First-principles data

GAM gives ordered ZnGe0.5Si0.5N2 [No. 82] a bulk modulus B0 of 167 GPa.
GGA-PBEsol gives the magnesium niobium sulfide Mg2Nb2S7 [No. 12] a bulk modulus B0 of 40 GPa.
PET-OMat-S (machine-learned potential) predicts that AuFe2Zn [P4/mmm] has a bulk modulus B0 of 133 GPa.
PET-MAD-S 1.6 (machine-learned potential) predicts that MgTiAuCu intermetallic [No. 216] has a bulk modulus B0 of 101 GPa.
GGA-PBEsol predicts that WMoPt4 [P4/mmm] has a bulk modulus B0 of 291 GPa.
GGA-PBEsol predicts that YNi2Zn3 intermetallic [No. 191] has a bulk modulus B0 of 122 GPa.
PET-OMat-S (machine-learned potential) gives ScTiPt2 [P4/mmm] (remark: doubtful: the cell is unstable against strain in DFT) a bulk modulus B0 of 142 GPa.
GGA-PBEsol predicts that the potassium gold arsenide K2AuAs [No. 63] has a bulk modulus B0 of 23 GPa.
SevenNet-0 (machine-learned potential) gives YHfPdCu intermetallic [No. 216] a bulk modulus B0 of 102 GPa.
HSE gives Ti2PdSi2 [Immm] a bulk modulus B0 of 170 GPa.
PET-OMAD-S+D3(BJ) (machine-learned potential) gives Al4Ga2Sb3As3 [No. 25] a bulk modulus B0 of 62 GPa.
PET-MAD-S 1.6 (machine-learned potential) predicts that NbAu3 intermetallic [No. 123] has a bulk modulus B0 of 136 GPa.